- excess Rh atom in non-crystalline Y2Si2O7, total charge +1, EF halfway between the band edges, sample mean over cells with the metal at each cell's lowest-energy site: DD-PBE0 on r2SCAN geometries (remark: not checked against measurements; a learned potential made the glass) solution energy with a gas-phase Rh atom as reference -2.69 eV
- aluminium nitride (F-43m), cleavage along the (111) plane, stepped cleavage, 6.18 × 6.18 Å surface cell, γ = 60°: r2SCAN+rVV10 on r2SCAN geometries (remark: not checked against measurements; may depend on the slab's thickness) relaxed cleavage energy (sum over both faces, most stable structure found in r2SCAN) 6.44 J m⁻²
- homogeneous gas reaction in which RhH(PF3)3 oxidatively adds Si2H6 to afford RhH(SiH3)2(PF3)3: PBE0-D3(BJ)//ωB97X-D3(BJ) (remark: the same calculation in ωB97M-V missed its lab check on transition metals' reaction enthalpies) ΔH of reaction at 298 K -134.9 kJ/mol
- C vacancy near the interface of SiO2 on the (1-100) face of 4H-SiC, site bonded to 1 O + 3 Si, 4H-SiC region, 0.2 Å from interface 2: HSE (remark: one site in one model; shallow levels aren't counted; the defect moves or rebonds away from this site; includes a wider rearrangement of the stack) favoured charge state with the Fermi energy at the 4H-SiC VBM 2 e, q at EF = E_CBM (4H-SiC) 0.00 e